DFT results

We ran DFT-r2SCAN on interstitial Cu in monoclinic HfO2 (P21/c) (net spin 0 μB at charge +1 and 1 μB at charge 0) (remark: one charge is never the lowest (negative U); the host also self-traps holes; such barriers missed their lab check, and real ones can be far lower) and found that its classical h⁺ capture barrier (CCD curve crossing, q_initial = 0) is 2.10 eV. We ran DFT-r2SCAN on a Co_Ga center in InGaZnO4 (P2/m) (ordered cations, spin moment of 3 μB in the +1 charge state and 4 μB in the 0 charge state) (remark: the spin is unsure; a lower electronic state was found; such barriers missed their lab check, and real ones can be far lower) and found that its classical electron-capture energy barrier from the crossing of the configuration-coordinate curves, initial charge +1 is 0.12 eV and its classical h⁺ capture barrier (CCD curve crossing, q_initial = 0) is 0.08 eV. When an O_i center in beta-Si3N4 (M_tot = 1 μ_B at q = +1, M_tot = 0 μ_B at q = 0, metastable state at q = 0) is calculated with DFT-r2SCAN (remark: from an extrapolated curve; such barriers missed their lab check, and real ones can be far lower), the classical h⁺ capture barrier (CCD curve crossing, q_initial = 0) is 0.09 eV and the Marcus barrier for hole capture in charge state 0 is 0.10 eV. When a Cu_In center in bixbyite In2O3 (6-fold O-coordinated In site, mean distance 2.18 Å, total magnetic moment 2 μB for q = 0 and 1 μB for q = -1, metastable configuration for q = -1) is calculated with DFT-r2SCAN (remark: one charge would lose its carrier to a band; the host also self-traps holes; from an extrapolated curve; such barriers missed their lab check, and real ones can be far lower), the classical h⁺ capture barrier (CCD curve crossing, q_initial = -1) is 0.29 eV and the Marcus barrier for hole capture in charge state -1 is 0.26 eV. When Mn on Si's site in 4H-SiC (P63mc) (on the quasi-cubic site of Si, net spin 3 μB at charge 0 and 4 μB at charge -1) is calculated with DFT-r2SCAN (remark: the carrier changes its orbital on the way; from an extrapolated curve; such barriers missed their lab check, and real ones can be far lower), the classical electron-capture energy barrier from the crossing of the configuration-coordinate curves, initial charge 0 is 0.45 eV and the classical h⁺ capture barrier (CCD curve crossing, q_initial = -1) is 0.98 eV. When a Zr_Al center in w-AlN (spin magnetic moments of 1 and 2 μB in charge states 0 and -1, respectively) is calculated with DFT-r2SCAN (remark: such barriers missed their lab check, and real ones can be far lower), the classical electron-capture energy barrier from the crossing of the configuration-coordinate curves, initial charge 0 is 0.07 eV and the Marcus barrier for electron capture in charge state 0 is 0.07 eV. We ran DD-r²SCAN on Au on In's site in zinc-blende InP (F-43m) (net spin 1 μB at charge -1 and 0 μB at charge -2) (remark: from an extrapolated curve; such barriers missed their lab check, and real ones can be far lower) and found that its classical h⁺ capture barrier (CCD curve crossing, q_initial = -2) is 1.17 eV. When the Li_Ga-H_i complex in wurtzite GaN (P63mc) (spin magnetic moments of 2 and 1 μB in charge states +1 and 0, respectively) is calculated with DD-r²SCAN (remark: the carrier changes its orbital on the way; from an extrapolated curve; such barriers missed their lab check, and real ones can be far lower), the classical h⁺ capture barrier (CCD curve crossing, q_initial = 0) is 0.03 eV and the Marcus barrier for hole capture in charge state 0 is 0.04 eV. We ran DFT-HSE06 on a Pd_Zn center in wurtzite ZnO (spin magnetic moments of 2 and 3 μB in charge states +2 and +1, respectively) (remark: a lower electronic state was found; one vibration describes it poorly; such barriers missed their lab check, and real ones can be far lower) and found that its classical electron-capture energy barrier from the crossing of the configuration-coordinate curves, initial charge +2 is 0.24 eV and its classical h⁺ capture barrier (CCD curve crossing, q_initial = +1) is 0.65 eV. When Mn on La's site in hexagonal La2O3 (P-3m1) (net spin 4 μB at charge 0 and 5 μB at charge -1) is calculated with DFT-HSE06 (remark: a lower electronic state was found; the carrier changes its orbital on the way; one vibration describes it poorly; the host also self-traps holes; from an extrapolated curve; such barriers missed their lab check, and real ones can be far lower), the classical h⁺ capture barrier (CCD curve crossing, q_initial = -1) is 0.05 eV. We ran DD-r²SCAN on a C_i center in beta-Ga2O3 (spin magnetic moments of 1 and 0 μB in charge states -1 and -2, respectively) (remark: such barriers missed their lab check, and real ones can be far lower) and found that its classical electron-capture energy barrier from the crossing of the configuration-coordinate curves, initial charge -1 is 0.02 eV and its Marcus barrier for electron capture in charge state -1 is 0.02 eV. We ran DFT-HSE06 on the Ga_Si-H_i complex in alpha-quartz SiO2 (P3221) (M_tot = 1 μ_B at q = -1, M_tot = 0 μ_B at q = -2, metastable state at q = -1) (remark: one charge is never the lowest (negative U); the pair isn't bound at some charges; one vibration describes it poorly; such barriers missed their lab check, and real ones can be far lower) and found that its classical electron-capture energy barrier from the crossing of the configuration-coordinate curves, initial charge -1 is 0.04 eV, its Marcus barrier for electron capture in charge state -1 is 0.01 eV and its Marcus barrier for hole capture in charge state -2 is 1.02 eV.